crystal; symmetry; method; result
SnAl₄S₇; Pc; r²SCAN; "mean Bader charge on aluminum atoms 2.34 e; mean Bader charge on tin atoms 1.09 e; mean Bader charge on sulfur atoms -1.50 e"
CuMn₄Zr₅; P4/mmm; r²SCAN; "mean Bader charge on zirconium atoms 0.89 e; mean Bader charge on manganese atoms -0.81 e; mean Bader charge on copper atoms -1.22 e"
Ga₅IrCa; P4/mmm; r²SCAN; "mean Bader charge on calcium atoms 1.26 e; mean Bader charge on iridium atoms -1.45 e; mean Bader charge on gallium atoms 0.04 e"
Rh₃Ta₂MgSb₃; Cc; r²SCAN; "mean Bader charge on magnesium atoms 1.63 e; mean Bader charge on tantalum atoms 1.44 e; mean Bader charge on rhodium atoms -1.31 e; mean Bader charge on antimony atoms -0.20 e"
BaYAuTe3; P21/m; r2SCAN+rVV10; "mean Bader charge on barium atoms 1.40 e; mean Bader charge on yttrium atoms 1.86 e; mean Bader charge on gold atoms -0.31 e; mean Bader charge on tellurium atoms -0.99 e"
Ba₂Te₂O₅; Pm; r²SCAN; "mean Bader charge on barium atoms 1.64 e; mean Bader charge on tellurium atoms 1.57 e; mean Bader charge on oxygen atoms -1.28 e"
WScSi; Pnma; r²SCAN; "mean Bader charge on scandium atoms 1.51 e; mean Bader charge on tungsten atoms -0.28 e; mean Bader charge on silicon atoms -1.23 e"
Rh₅NbHf₆; Immm; r²SCAN; "mean Bader charge on hafnium atoms 1.45 e; mean Bader charge on niobium atoms -0.53 e; mean Bader charge on rhodium atoms -1.63 e"
Ba2GdCl7; P21/c; r2SCAN+rVV10; "mean Bader charge on barium atoms 1.64 e; mean Bader charge on gadolinium atoms 2.12 e; mean Bader charge on chlorine atoms -0.77 e"
MgPtNpO6; P-31c; r²SCAN; "mean Bader charge on magnesium atoms 1.78 e; mean Bader charge on platinum atoms 1.61 e; mean Bader charge on neptunium atoms 2.77 e; mean Bader charge on oxygen atoms -1.03 e"
Ag₅Pd₂Sr₄; P2/m; r²SCAN; "mean Bader charge on strontium atoms 1.36 e; mean Bader charge on palladium atoms -1.03 e; mean Bader charge on silver atoms -0.67 e"
Be₂SrF₆; C2/c; r²SCAN; "mean Bader charge on strontium atoms 1.77 e; mean Bader charge on beryllium atoms 1.78 e; mean Bader charge on fluorine atoms -0.89 e"
InPd₅Ca₂; I4/mmm; r²SCAN; "mean Bader charge on calcium atoms 1.32 e; mean Bader charge on palladium atoms -0.58 e; mean Bader charge on indium atoms 0.26 e"
Y6Mg2ON; Fm-3m; r²SCAN; "mean Bader charge on yttrium atoms 1.02 e; mean Bader charge on magnesium atoms -1.18 e; mean Bader charge on oxygen atoms -1.60 e; mean Bader charge on nitrogen atoms -2.13 e"
CoAgF₄; P1̄; r2SCAN+U; "mean Bader charge on silver atoms 0.90 e; mean Bader charge on cobalt atoms 1.92 e; mean Bader charge on fluorine atoms -0.71 e"
AuAg₂Sc; I4̄m2; r²SCAN; "mean Bader charge on scandium atoms 1.66 e; mean Bader charge on silver atoms -0.33 e; mean Bader charge on gold atoms -1.00 e"
Ga₂Ru₃Sc; P3̄m1; r²SCAN; "mean Bader charge on scandium atoms 1.52 e; mean Bader charge on ruthenium atoms -0.70 e; mean Bader charge on gallium atoms 0.30 e"
Zn₃Au₂Pd₂; C2/m; r²SCAN; "mean Bader charge on palladium atoms -0.37 e; mean Bader charge on gold atoms -0.44 e; mean Bader charge on zinc atoms 0.55 e"
Rh₂FeMo; I4/mmm; r²SCAN; "mean Bader charge on molybdenum atoms 0.83 e; mean Bader charge on iron atoms 0.44 e; mean Bader charge on rhodium atoms -0.63 e"
Li2UZrO6; R3; r²SCAN; "mean Bader charge on lithium atoms 0.91 e; mean Bader charge on uranium atoms 3.02 e; mean Bader charge on zirconium atoms 2.70 e; mean Bader charge on oxygen atoms -1.26 e"
Ir₆Ru₅Cr; Cmmm; r²SCAN; "mean Bader charge on chromium atoms 1.06 e; mean Bader charge on ruthenium atoms 0.23 e; mean Bader charge on iridium atoms -0.37 e"
thallium indium disulfide; C2/c; r2SCAN+rVV10; "mean Bader charge on thallium atoms 0.65 e; mean Bader charge on indium atoms 1.32 e; mean Bader charge on sulfur atoms -0.98 e"
Pd₄SbAs; Cmc2₁; r²SCAN; "mean Bader charge on palladium atoms -0.16 e; mean Bader charge on antimony atoms 0.54 e; mean Bader charge on arsenic atoms 0.09 e"
Rh2PtSb; Immm; r²SCAN; "mean Bader charge on rhodium atoms -0.15 e; mean Bader charge on platinum atoms -0.47 e; mean Bader charge on antimony atoms 0.77 e"